Calculations on Bi substituting for Nb in Hf2NbS3Te3 in P3m1 (1 in 4) with optB88-vdW (remark: doubtful: it includes the strain energy of another functional's geometry) yield an energy of substitution of 2.01 eV.
With AM05, we obtain for an arsenic-for-phosphorus substitution (As_P) in Ca2Cu4Si3P in P4mm (1 in 4) (remark: doubtful: it includes the strain energy of another functional's geometry) an energy of substitution of 0.42 eV.
With DFT-PBEsol, we obtain for a strontium-for-barium substitution (Sr_Ba) in Ba2CaF6 in Immm (1 in 8) an energy of substitution of -0.16 eV.
Calculations on Ge substituting for Si in HfRu2Si2 in I4/mmm (1 in 10) with DFT-HSE06 yield an energy of substitution of 0.90 eV.
With vdW-DF3-opt2, we obtain for an iridium-for-strontium substitution (Ir_Sr) in Sr2CuO3 in Immm (1 in 10) (remark: doubtful: it includes the strain energy of another functional's geometry) an energy of substitution of 8.08 eV.
Calculations on a tin-for-molybdenum substitution (Sn_Mo) in Mo2GaC MAX phase in P63/mmc (1 in 16) with r2SCAN+SOC (remark: doubtful: it includes the strain energy of another functional's geometry) yield an energy of substitution of 3.44 eV.
With DFT-HSE06, we obtain for Ge substituting for As (6-fold site) in Zn4As2Se in Cmcm (1 in 8) (remark: doubtful: it includes the strain energy of another functional's geometry) an energy of substitution of 1.74 eV.
Calculations on a titanium-for-tin substitution (Ti_Sn) in CuSbSnS4 in Imma (1 in 4) with r2SCAN-L (remark: doubtful: it includes the strain energy of another functional's geometry) yield an energy of substitution of -3.12 eV.
Calculations on an indium-for-iridium substitution (In_Ir) in IrNi3 in P4/mmm (1 in 8) with DFT-PBEsol yield an energy of substitution of 0.13 eV.
Calculations on a ruthenium-for-palladium substitution (Ru_Pd) (next to 6 Ge, 2 Ni and 2 Pt) in PtPd2Ni5Ge8 in Pm (1 in 4) with r2SCAN+SOC (remark: doubtful: it includes the strain energy of another functional's geometry) yield an energy of substitution of 0.21 eV.
Calculations on a ruthenium-for-molybdenum substitution (Ru_Mo) in MoB in C2/c (1 in 14) with DFT-r2SCAN yield an energy of substitution of 0.90 eV.
With DFT-PBEsol, we obtain for a hafnium-for-scandium substitution (Hf_Sc) (10-fold site) in Sc2PdZn5 in P21/m (1 in 8) an energy of substitution of 0.48 eV.